{"compound": "Ti3W2ReSi12", "space_group": "P6422, hexagonal", "method": "r2SCAN meta-GGA", "computed band-gap energy [eV]": 0.0}
{"compound": "Co5CdIn10", "space_group": "Pm, monoclinic", "method": "r2SCAN meta-GGA", "incompressibility [GPa]": 76}
{"compound": "Mg3GaN", "space_group": "Pm-3m, cubic", "method": "r2SCAN, from the optical spectrum", "Drude plasma frequency [eV]": 5.00}
{"compound": "Ag3Au3Sn10P12", "space_group": "R3m, rhombohedral", "system": "temperature: 600, bands: hse06, carriers: holes, doping: 19", "method": "strained cells' levels (r2SCAN, without spin-orbit coupling)", "hole deformation potential [eV]": 3.1}
{"compound": "Ti3InC2", "space_group": "P63/mmc", "method": "r2SCAN meta-GGA", "ΔH_f [eV/atom]": -0.9}
{"compound": "La5Ru4As2P2O6", "space_group": "I4/mmm, tetragonal", "method": "r2SCAN meta-GGA", "net magnetic moment μ [μB/atom]": 0.0}
{"compound": "Au", "space_group": "P4132, cubic", "method": "r2SCAN meta-GGA", "net magnetic moment μ [μB/atom]": 0.0}
{"compound": "GaSiAsSe", "space_group": "R3m", "method": "r2SCAN+D4", "elastic shear modulus [GPa]": 22, "Young's modulus [GPa]": 55}
{"compound": "HBO2", "space_group": "P21/c", "method": "r2SCAN meta-GGA", "computed band-gap energy [eV]": 7.1}
{"compound": "Tb3Al", "space_group": "Pm-3m, cubic", "method": "r2SCAN meta-GGA", "logarithmic average phonon frequency ω_log in r2SCAN [meV]": 9.6, "r2SCAN London penetration depth λ_L in the clean limit [nm]": 67, "coherence length ξ of the defect-free superconductor calculated with the r2SCAN functional [nm]": 67, "Fermi-surface variation of the superconducting energy gap Δ calculated with r2SCAN [%]": 41, "twice the first moment of the Eliashberg function α²F(ω) in r2SCAN [meV²]": 100}
{"compound": "PtS", "space_group": "P42/m, tetragonal", "method": "r2SCAN meta-GGA", "aa component of the lattice thermal conductivity tensor at 300 K (BTE with r2SCAN force constants) [W/(m K)]": 32.77, "phonon thermal conductivity along b at 300 K from r²SCAN Boltzmann transport calculations [W/(m K)]": 32.77, "c-axis phonon thermal conductivity κ_ph at T = 300 K (Boltzmann transport equation, r²SCAN meta-GGA) [W/(m K)]": 30.02, "phonon mean free path at which the normalized cumulative κ_L reaches 0.5 (BTE with r2SCAN, T = 300 K) [nm]": 154.0, "r2SCAN-BTE orientationally averaged lattice thermal conductivity at 300 K in the isotopically pure limit [W/(m K)]": 34.43, "Γ_4ph/Γ_total of heat-carrying phonons at 300 K (r2SCAN, BTE) [%]": 17.9}
{"compound": "Ac2MgO4", "space_group": "I4/mmm, tetragonal", "method": "PBE0", "E_g (PBE0) [eV]": 4.62}
{"compound": "K2AgAlSbAs", "space_group": "C2/m, monoclinic", "method": "r2SCAN meta-GGA", "crystallographic density D_x [g/cm3]": 4.09, "energy above the lowest-energy combination of other phases [meV/atom]": 39, "cohesive energy per atom [eV/atom]": 2.78}
{"compound": "SiO2 (010)", "space_group": "P212121, orthorhombic", "method": "r2SCAN meta-GGA", "WF [eV]": 7.0, "measured": "SiO2 (phase not stated): work function 5 eV"}
{"compound": "Th3RuAsO5", "space_group": "P4/nmm, tetragonal", "method": "r2SCAN meta-GGA", "ΔH_f [eV/atom]": -3.3}
{"compound": "BeSi2B2", "space_group": "I-42d, tetragonal", "method": "r2SCAN meta-GGA", "ΔH_f [eV/atom]": 0.0}
{"compound": "SrTi3O7 (100)", "space_group": "P21/m, monoclinic", "method": "r2SCAN meta-GGA", "E_vac − E_VBM [eV]": 5.5}
{"compound": "PrNiGe", "space_group": "Pnma, orthorhombic", "method": "r2SCAN meta-GGA", "crystallographic density D_x [g/cm3]": 7.77, "energy above the lowest-energy combination of other phases [meV/atom]": 56, "total density of states (TDOS) at E_F [per eV per atom]": 0.90}
{"compound": "Ba4Zn4Sn19", "space_group": "I-43m, cubic", "system": "temperature: 300", "method": "Boltzmann equation in PBEsol", "average phonon thermal conductivity at 300 K from Boltzmann transport with the PBEsol functional [W/(m K)]": 0.44, "phonon thermal conductivity κ_ph in the direction where it is lowest, from the Boltzmann equation with the PBEsol functional at 300 K [W/(m K)]": 0.44, "lattice thermal conductivity anisotropy κ_max/κ_min at 300 K (PBEsol, BTE)": 1.00, "mean relative phonon linewidth at 300 K (BTE, PBEsol) [%]": 2.94, "fraction of lattice thermal conductivity due to wave-like tunneling at 300 K from the Boltzmann transport equation with PBEsol [%]": 29.97}
{"compound": "BaMg(TeO3)2", "space_group": "Pnma, orthorhombic", "method": "r2SCAN meta-GGA", "mean atomic volume [Å3/atom]": 16}
{"compound": "KYF4", "space_group": "P4/mmm", "system": "temperature: 300, mass of: K, mass: 6.9", "method": "Boltzmann equation in the hybrid HSE06, with K's mass set to 6.9", "⟨κ_l⟩ (300 K, BTE, HSE06, one element assigned a different mass) [W/(m K)]": 5.02, "lattice thermal conductivity along the most conductive direction at 300 K from the Boltzmann transport equation (HSE06, atomic mass of one element changed) [W/(m K)]": 6.30, "HSE06 Boltzmann-transport lattice thermal conductivity κ_l along the poorest-conducting direction at 300 K after mass substitution on one element [W/(m K)]": 2.47, "κ_ph along the most conductive direction divided by κ_ph along the least conductive at 300 K (Peierls–Boltzmann equation, HSE06, one element's mass artificially changed)": 2.55, "average isotopically pure lattice thermal conductivity at 300 K (BTE, HSE06, atomic mass of one element changed) [W/(m K)]": 5.02, "average phonon linewidth-to-frequency ratio at 300 K from the HSE06 Boltzmann transport equation with the mass of one element altered [%]": 4.60}
{"compound": "Li7CN2", "space_group": "P4/mmm, tetragonal", "method": "r2SCAN meta-GGA", "incompressibility [GPa]": 16}
{"compound": "Sc3O2N", "space_group": "P-3m1, trigonal", "method": "r2SCAN meta-GGA", "computed band-gap energy [eV]": 0.0}
{"compound": "MgAl2SiAs4", "space_group": "P-42m, tetragonal", "method": "r2SCAN meta-GGA", "ΔH_f [eV/atom]": -0.5}
{"compound": "Pt2ThS4", "space_group": "I41/a, tetragonal", "system": "gap: HSE06, wavelength: 248, period: 100, width: 30, height: 150", "method": "r2SCAN+D4 with the gap of HSE06, with independent particles", "n_film(248 nm)": 2.81, "film extinction coefficient at 248 nm": 1.47}
{"compound": "half-Heusler TaCoSn", "space_group": "F-43m, cubic", "system": "temperature: 900, bands: hse06, carriers: holes, doping: 19", "method": "strained cells' stresses (r2SCAN)", "longitudinal elastic stiffness given to AMSET [GPa]": 307}
{"compound": "GaGe4As", "space_group": "P3m1, trigonal", "system": "temperature: 300", "method": "Boltzmann equation in r2SCAN", "directionally averaged lattice contribution to the thermal conductivity at 300 K (DFT, r2SCAN) [W/(m K)]": 41.5, "smallest eigenvalue of the κ_L tensor at 300 K (r2SCAN-BTE) [W/(m K)]": 38.11, "ratio of maximum to minimum directional lattice thermal conductivity at 300 K from the Boltzmann transport equation with the r2SCAN functional": 1.13, "mean relative spectral width of the phonon modes at 300 K from Boltzmann transport theory at the r²SCAN level [%]": 0.46, "fraction of the phonon thermal conductivity carried by interband tunneling at 300 K (r2SCAN BTE) [%]": 0.37}
{"compound": "half-Heusler HfIrSb", "space_group": "F-43m, cubic", "method": "r2SCAN+rVV10 with the gap of HSE06, with independent particles", "film extinction coefficient at 248 nm": 1.77, "n_film(248 nm)": 3.19}
{"compound": "FeCrO3", "space_group": "R3c, rhombohedral", "method": "r2SCAN+U", "net magnetic moment μ [μB/atom]": 0.0}
{"compound": "BiMgCdAlTe2", "space_group": "Imm2, orthorhombic", "method": "r2SCAN+rVV10", "net magnetic moment μ [μB/atom]": 0.0}
{"compound": "NiAs2O6", "space_group": "P-31m, trigonal", "method": "r2SCAN+U+rVV10", "crystallographic density D_x [g/cm3]": 5.82, "energy above the lowest-energy combination of other phases [meV/atom]": -70}
{"compound": "Pb3BiNiNb3O13", "space_group": "Cc", "method": "HSE06 hybrid DFT", "computed band-gap energy [eV]": 2.0}